First-principles data

crystal	system	functional	remark	result	lab value
amorphous B0.9Al0.1O1.5 on Si	-	r2SCAN with hybrid band edges	a learned potential made the glass; this method failed its lab check	conduction band discontinuity (B0.9Al0.1O1.5 relative to Si) 2.492 eV; valence band discontinuity (hole barrier) 6.423 eV	-
ErAu2 deposited on gallium nitride (0001)	-	r2SCAN with HSE06 band edges	this method failed its lab check; 4f levels left out	n-type barrier height -0.30 eV; p-type barrier height 3.46 eV	-
cadmium deposited on gallium arsenide (100)	-	r2SCAN with HSE06 band edges	this method failed a lab check: a barrier's change between two contacts on one III–V crystal; this method failed a lab check: a barrier's change between two nitrides or other such compounds on Si or Ge	n-type barrier height 1.00 eV; p-type barrier height 0.22 eV	Cd on GaAs: Schottky barrier for electrons = 0.82 eV (film, 1e+16 carriers per cm³, MOCVD-grown GaAs, metal deposited in UHV, I-V)
Be5Au deposited on aluminum nitride (0001)	-	r2SCAN with HSE06 band edges	this method failed its lab check	n-type barrier height 2.95 eV; p-type barrier height 2.66 eV	-
diniobium carbide (100) deposited on bismuth tantalate (100)	-	r2SCAN+rVV10 with HSE06 band edges	this method failed a lab check: a barrier's change between two metals on one substrate	n-type barrier height 1.34 eV; p-type barrier height 2.87 eV	-
Cmcm CrB(010) on Pna21 ZnCl2(010)	-	r2SCAN+rVV10 with HSE06 band edges	this method failed a lab check: a barrier's change between two metals on one substrate	n-type barrier height 1.62 eV; p-type barrier height 3.95 eV	-
RhBi deposited on O-terminated diamond(110)	-	r2SCAN with HSE06 band edges	this method failed its lab check	n-type barrier height 4.10 eV; p-type barrier height 1.20 eV	-
copper disulfide (110) deposited on scandium vanadate (101)	-	r2SCAN+rVV10 with HSE06 band edges	this method failed a lab check: a barrier's change between two metals on one substrate	n-type barrier height 1.46 eV; p-type barrier height 2.68 eV	-
Ta2Se3(10-1) deposited on samarium oxysulfide (0001)	-	r2SCAN+rVV10 with HSE06 band edges	this method failed a lab check: a barrier's change between two metals on one substrate; 4f levels left out	n-type barrier height 1.48 eV; p-type barrier height 2.45 eV	-
Nb5B6(010) deposited on barium zinc oxysulfide (010)	-	r2SCAN+rVV10 with HSE06 band edges	this method failed a lab check: a barrier's change between two metals on one substrate	n-type barrier height 0.60 eV; p-type barrier height 2.77 eV	-
ZrRh3 deposited on germanium(100)	-	r2SCAN with HSE06 band edges	this method failed its lab check	n-type barrier height 0.61 eV; p-type barrier height 0.04 eV	-
erbium monosulfide deposited on gallium nitride (0001)	-	r2SCAN with HSE06 band edges	this method failed its lab check; 4f levels left out	n-type barrier height 1.24 eV; p-type barrier height 1.92 eV	-
Mo3Os deposited on beryllium telluride (001)	-	r2SCAN with HSE06 band edges	this method failed its lab check	n-type barrier height 2.39 eV; p-type barrier height 0.02 eV	-
Co2MnSn(110) deposited on indium arsenide (110)	-	r2SCAN+rVV10 with HSE06 band edges	this method failed a lab check: a barrier's change between two metals on one substrate	n-type barrier height -0.64 eV; p-type barrier height 0.93 eV	-
VNi2Ga deposited on aluminum arsenide (001)	-	r2SCAN with HSE06 band edges	this method failed its lab check	n-type barrier height 0.64 eV; p-type barrier height 1.35 eV	-
MoN on 6H-SiC(000-1)	-	r2SCAN with HSE06 band edges	this method failed its lab check	n-type barrier height 1.17 eV; p-type barrier height 1.74 eV	-
phosphorus replacing silicon at the interface between TiSi(001) and Si(111)	1.95×10¹⁴ per cm²	r2SCAN	an idealized interface; this method failed its lab check	n-type SBH 0.15 eV; φB,p 0.62 eV	-
Ca-terminated calcium titanate (010) (orthorhombic perovskite structure) with a tungsten(110) overlayer	-	r2SCAN+rVV10 with HSE06 band edges	-	n-type barrier height 0.27 eV	-
ditantalum silicide (112) deposited on CsCuO(110)	-	r2SCAN+rVV10 with HSE06 band edges	this method failed a lab check: a barrier's change between two metals on one substrate	n-type barrier height 1.22 eV; p-type barrier height 0.96 eV	-
a-BaO on 4H-SiC	-	r2SCAN with hybrid band edges	a learned potential made the glass; this method failed a lab check: barrier for electrons	conduction band discontinuity (BaO relative to 4H-SiC) -0.104 eV	-
P63/mmc Ti(10-11) on Fd-3m Ge(100)	-	r2SCAN+rVV10 with HSE06 band edges	this method failed a lab check: a barrier's change between two metals on one substrate	n-type barrier height 0.46 eV; p-type barrier height 0.21 eV	Ti on Ge: Schottky barrier for electrons = 0.56 eV (n-type)
LaPt5 deposited on O-terminated diamond(100)	-	r2SCAN with HSE06 band edges	this method failed its lab check	n-type barrier height 3.79 eV; p-type barrier height 1.51 eV	-
yttrium disilicate (110) (thortveitite structure) with an antimony(0001) overlayer	-	r2SCAN+rVV10 with HSE06 band edges	-	n-type barrier height 3.28 eV	-
lanthanum antimonide (100) deposited on lithium peroxide (10-12)	-	r2SCAN+rVV10 with HSE06 band edges	this method failed a lab check: a barrier's change between two metals on one substrate	n-type barrier height 2.29 eV; p-type barrier height 2.08 eV	-